{"compound": "ordered Sn₀.₂₅Ge₀.₇₅", "space_group": "Cmcm, orthorhombic", "method": "r2SCAN", "lattice constant a [Å]": 8.356, "lattice constant b [Å]": 11.84, "lattice constant c [Å]": 4.169, "density [g/cm³]": 5.422, "mean distance to the nearest neighbour [Å]": 2.499}
{"compound": "Ag₅In", "space_group": "P6̄2m, hexagonal", "method": "HISS", "density of states within about 0.2 eV of the Fermi level [states/eV per atom]": 0.222}
{"compound": "BaBiO₆Pd", "space_group": "P312, trigonal", "method": "r2SCAN", "lowest optical phonon at the zone centre (negative if imaginary) [cm⁻¹]": 88.52}
{"compound": "In₂ZnZr₃", "space_group": "P4/mmm, tetragonal", "method": "PBEsol", "bulk modulus [GPa]": 106}
{"compound": "ferroelectric LiO₃Ta", "system": "under 10 GPa pressure", "experimental value": "LiO3Ta (R3c) at ambient pressure: refractive index = 2.18", "method": "HSE06+BSE", "binding energy of the lowest direct exciton [eV]": 0.552, "energy of the lowest bright exciton [eV]": 5.269, "refractive index at 589 nm with excitons": 2.291}
{"compound": "NaRhSe₂", "space_group": "R3̄m, rhombohedral", "method": "TM", "volume [Å³ per atom]": 20.0}
{"compound": "CaIn2PbBr6", "space_group": "R3", "system": "+3% uniaxial strain along [0001], other dimensions held", "method": "PBEsol", "computed band gap [eV]": 2.79}
{"compound": "TiW₃", "space_group": "P2/m, monoclinic", "method": "rMS-RPBEl", "volume [Å³ per atom]": 15.8}